compound  space group  case  functional  remark  energy of substitution [eV]
intermetallic V2Ru3Ir3  P-6m2, No. 187  Au_Ir, substituted fraction x = 1/9  HSE06  -  1.36
SiC  P3m1  Ni substituting for Si (site 5 of 5), 1 in 35  r²SCAN  -  4.37
InAl2As2Sb  Pm, No. 6  Ga_In (next to 3 As and 1 Sb), substituted fraction x = 1/4  r²SCAN  -  -0.11
Sb2Se2Te  R3m  As substituting for Se (6-fold site), 1 in 14  rVV10  -  1.16
alpha-AgGaO2  R-3m  Br substituting for O, 1 in 14  PBEsol+D3(BJ)  doubtful: it includes the strain energy of another functional's geometry  3.79
intermetallic Ca3Pt8In  R3m, No. 160  Zn_In, substituted fraction x = 1/4  PET-OMAD-S (machine-learned potential)  -  0.66
tantalum tungsten carbide Ta7WC4  Pm, No. 6  Mo_Ta (site 5 of 7), substituted fraction x = 1/14  HSE06  -  1.11
intermetallic V6IrNi  Pm-3, No. 200  Au_Ir, substituted fraction x = 1/4  HSE06  -  2.48
α-iron(II) molybdate  C2/m, No. 12  Al_Fe (site 1 of 2), substituted fraction x = 1/4  r²SCAN  -  -3.46
orthorhombic ruthenium diboride  -  Li_Ru, substituted fraction x = 1/8  r²SCAN+D3(BJ)  -  2.24
intermetallic V2MoAl  P42/mmc, No. 131  Cr_Mo, substituted fraction x = 1/8  r²SCAN  -  0.51
PdFeCl4  I-4  Al substituting for Fe, 1 in 4  HSE06  -  -0.70
YZrCo2  P4/mmm  Hf substituting for Zr, 1 in 8  MACE-MPA-0 (machine-learned potential)  -  -0.20
CsCaInBr6  P312  K substituting for Cs, 1 in 6  HSE06  -  0.33
TaRuP  Pnma  Ir substituting for Ru, 1 in 8  PBEsol  -  0.23
In5Ga3PAs7  Pmm2, No. 25  Zn_Ga (next to 3 As and 1 P), substituted fraction x = 1/6  LDA  doubtful: it includes the strain energy of another functional's geometry  0.74
NbNi2Al  P63/mmc  Cd substituting for Al, 1 in 8  r²SCAN  -  1.99
Si8CGe7  Pmm2, No. 25  Sb_Si (site 4 of 6), substituted fraction x = 1/16  r²SCAN  -  0.91
Ca2AgTeO6  P1, No. 1  F_O (site 4 of 6), substituted fraction x = 1/18  PBEsol  -  -1.76
Rh3S8  R-3  P substituting for S (4-fold site), 1 in 24  PET-MAD-S 1.6 (machine-learned potential)  -  -1.01
magnesium copper indium sulfide Mg2CuInS4  I-42m, No. 121  Cl_S, substituted fraction x = 1/16  PBEsol  -  0.64
CdHg2Se2Te  Cm  S substituting for Te, 1 in 6  r²SCAN  -  -0.18
TiCoNiAl  F-43m  Au substituting for Co, 1 in 8  PET-OMat-S (machine-learned potential)  -  0.59
CaLa2CoO6  R-3  Zr substituting for La, 1 in 8  vdW-DF-C09  doubtful: it includes the strain energy of another functional's geometry  0.03
intermetallic Zr3Ag  Pm-3n, No. 223  Cu_Ag, substituted fraction x = 1/8  HSE06  -  0.20
L10 AuCu  P4/mmm, No. 123  Y_Au, substituted fraction x = 1/16  SevenNet-0 (machine-learned potential)  -  -1.08
Zn<sub>7</sub>MgSe<sub>2</sub>Te<sub>6</sub>  Cm  substitutional boron on the zinc site (site 6 of 7), 1 in 14  r²SCAN  -  3.89
Mo2V2Se7Te  Cm, No. 8  Sc_V (next to 4 Se and 2 Te), substituted fraction x = 1/4  rVV10  -  -0.72
trivanadium tetrasulfide (V3S4)  P63/m, No. 176  Ti_V, substituted fraction x = 1/12  HSE06  -  -0.84
gallium aluminum arsenide Ga5Al3As8  R3m, No. 160  Pb_Al (site 2 of 3), substituted fraction x = 1/9  TM  doubtful: it includes the strain energy of another functional's geometry  2.17
SnGe4  I41/a  Ga substituting for Sn, 1 in 6  r²SCAN  -  -0.01
AlB2-type yttrium disilicide  -  Ti_Si, substituted fraction x = 1/24  HSE06  doubtful: it includes the strain energy of another functional's geometry  0.00